When ordered In$_{0.125}$Ga$_{0.375}$Al$_{0.5}$As in C2, no. 5 is calculated with PBEsol, the calculated smallest direct gap is 0.770 eV. We ran HSE06 on ordered Cd$_{0.4}$Zn$_{0.6}$S$_{0.2}$Te$_{0.8}$ in R3m, no. 160 and found that its calculated smallest direct gap is 1.057 eV. We ran SCAN+rVV10 on Al4GaInSe6 in Cm, no. 8 (under +3.38% shear between [010] and [001]) and found that its calculated smallest direct gap is 2.094 eV. When AgB$_2$CuS$_4$ in I$\bar{4}$, no. 82 is calculated with TM, the calculated smallest direct gap is 1.966 eV. We ran B1WC on Mg$_2$SnS$_4$ (magnesium tin sulfide) in I$\bar{4}$2m, no. 121 (+3.6% biaxial strain in the (100) plane) and found that its calculated smallest direct gap is 3.465 eV. In the lab, unstrained Mg2SnS4 (orthorhombic, Pnma) shows a band gap of 2.05 eV (approximate). When C$_5$N$_4$ in R3c, no. 161 (+2.25% shear strain between [1-100] and [11-20]) is calculated with HSE06+D3, the calculated smallest direct gap is 7.643 eV, the elastic strain energy is 0.223 meV/atom and the shear stress component is 0.166 GPa. When H-type La$_2$O$_7$Si$_2$ (-0.8% uniaxial strain along [010]) is calculated with DD-RSH-CAM, the calculated smallest direct gap is 8.645 eV. When F$_{11}$O$_5$Sb$_7$ in C2, no. 5 (at 7.5 GPa) is calculated with evGW0@r2SCAN, the calculated smallest direct gap is 5.648 eV. We ran PBE0 on ordered Si$_{0.5}$Sn$_{0.5}$ in P$\bar{3}$m1, no. 164 (+2% uniaxial strain along [11-20], other dimensions held) (remark: doubtful) and found that its calculated smallest direct gap is 1.313 eV. When ordered Zr$_{0.75}$Ti$_{0.25}$O$_2$ in P$\bar{4}$3m, no. 215 (at 5 GPa) is calculated with HSE06, the calculated smallest direct gap is 5.265 eV and the direction-averaged hole mass m$_h$ (harmonic mean) is 2.248 m_0. We ran B3PW91 on ordered In$_{1.5}$Ga$_{0.5}$Ge$_2$O$_7$ in R$\bar{3}$m, no. 166 and found that its calculated smallest direct gap is 3.324 eV. When SrLa$_2$ZrO$_6$ (strontium lanthanum zirconium oxide) in R$\bar{3}$, no. 148 is calculated with HSE12, the calculated smallest direct gap is 6.217 eV. We ran r2SCAN on PtPbO3 in No. 63 and found that its calculated smallest direct gap is 0.901 eV. When ordered Ga$_{0.25}$In$_{0.5}$Al$_{0.25}$N in P4/mmm, no. 123 is calculated with HSE06 (remark: doubtful), the calculated smallest direct gap is 1.352 eV. When ordered Ga$_{0.6}$Al$_{0.4}$P$_{0.8}$Sb$_{0.2}$ in Imm2, no. 44 (+3% biaxial strain in the (001) plane) is calculated with GW (G0W0@r2SCAN), the calculated smallest direct gap is 1.558 eV. When CrGe$_2$ (chromium germanide) in P6$_2$22, no. 180 (on the lattice of CrSi2) is calculated with HSE06, the calculated smallest direct gap is 1.477 eV. We ran r2SCAN+D3(BJ) on SnTe$_2$ (tin telluride) in P2$_1$/c, no. 14 and found that its calculated smallest direct gap is 0.787 eV. We ran evGW0@r2SCAN on Y3GaAl3P7 in R3m and found that its calculated smallest direct gap is 2.058 eV. When BaBiO$_6$P in P312, no. 149 is calculated with mBJ, the calculated smallest direct gap is 2.706 eV. We ran PBE0 on Ba$_4$S$_8$SbY in Cmmm, no. 65 and found that its calculated smallest direct gap is 1.978 eV. We ran DSH+SOC on Hg7O3Cl2 in Pbcm (+1% biaxial strain in the (001) plane) and found that its calculated smallest direct gap is 2.170 eV. When Br$_5$Ca$_4$Sb in C2/m, no. 12 is calculated with HSE06, the calculated smallest direct gap is 2.193 eV and the direction-averaged hole mass m$_h$ (harmonic mean) is 0.561 m_0. We ran PBEsol on GeHfO$_8$Zn$_4$ in C2/m, no. 12 and found that its calculated smallest direct gap is 1.697 eV. We ran PBEsol on Ca$_3$SnF$_2$ (calcium tin fluoride) in Cmcm, no. 63 (at 1 GPa) and found that its calculated smallest direct gap is 1.045 eV.